First-principles data

| formula | symmetry | case | theory | remark | result | experiment |
|---|---|---|---|---|---|---|
| W2IrRh | I4/mmm | neutral antisite W on the Rh sublattice, calculated in a cell of 32 atoms | HSE06 | - | density of states within about 0.4 eV of the Fermi energy 0.417 states/eV per atom | - |
| La4Al2O | I4/mmm | - | r2SCAN | - | density of states within about 0.4 eV of the Fermi energy 0.826 states/eV per atom; isotropic shear modulus μ (Hill approximation) 22.63 GPa; polycrystalline Young's modulus (Hill) 59.60 GPa; elastic modulus C11 111.5 GPa; elastic modulus C12 36.41 GPa; elastic modulus C13 35.44 GPa | - |
| MgRuRhSi | F-43m | - | BEEF-vdW | - | density of states within about 0.2 eV of the Fermi energy 0.292 states/eV per atom; average Fermi velocity 7.752 10⁵ m/s | - |
| CaPb2Te3 | - | film, in (010) orientation,, about 10 Å thick, with barium in place of the outermost calcium | HSE06 | - | IP 4.35 eV | - |
| HP2-SiS2 | - | W on the Si site (site 1 of 3), 1 out of 12 | HSE06 | doubtful | max. atomic spin moment ms 1.160 μ_B | - |
| TaNb2MoCo12 | I4mm | neutral Mo-on-Nb antisite (site 1 of 2), 32-atom cell, from the pure elements | HSE06 | doubtful: it includes the strain energy of another functional's geometry | E_form 1.42 eV | - |
| Cd3ZnS4 | P3m1 | neutral Cd vacancy (site 1 of 6), 48-atom supercell, elemental reference states | MACE-MPA-0 (machine-learned potential) | - | E_form 3.00 eV | - |
| BaBi2O4 | R-3m | freestanding sheet, 2-layer stack | rVV10 | - | harmonic mean of the directional hole effective masses 0.743 m0 | - |
| CsAlTe2 | I4/mcm | - | r2SCAN | - | enthalpy of formation -0.98 eV per atom | - |
| Ba2CoZnN | P4/mmm | Al on the Zn site, 1 out of 6 | PBEsol | - | density of states within about 0.4 eV of the Fermi energy 0.622 states/eV per atom | - |
| BaZnCl4 | Pbcn | neutral Ba vacancy, calculated in a cell of 24 atoms | r2SCAN | - | average outward movement of the atoms coordinating the defect site 0.025 angstrom; displacement d_max of the most displaced host atom 0.269 angstrom | - |
| In2VO5(001) | Cmcm | 10.3 Å thick film | r2SCAN | - | magnetization M 0.12 μB per atom | - |
| Hf6Ti6Al3In | Fmm2 | - | PET-OMAD-S (machine-learned potential) | - | enthalpy of formation -0.19 eV per atom | - |
| WP4(001) | C2/c | 10.9 Å thick film | r2SCAN | - | calculated electronic band gap 0.00 eV | - |
| 2H-WTe2 | - | - | optB88-vdW | - | calculated largest eigenvalue gap in the neighborhood of the Fermi level 0.883 eV; calculated ε(lowest unoccupied) − ε(highest occupied) 0.883 eV | WTe2 (1T', 6-layer polytype): band gap 0.06 eV (quantum spin Hall monolayer on bilayer graphene/6H-SiC, scanning tunneling spectroscopy) |
| RhPd8 | I4/mmm | - | PET-OMat-S (machine-learned potential) | - | isotropic shear modulus μ (Hill approximation) 48.80 GPa; polycrystalline Young's modulus (Hill) 132.8 GPa; elastic modulus C11 243.2 GPa; elastic modulus C12 92.94 GPa; elastic modulus C13 141.3 GPa; elastic modulus C33 193.2 GPa | - |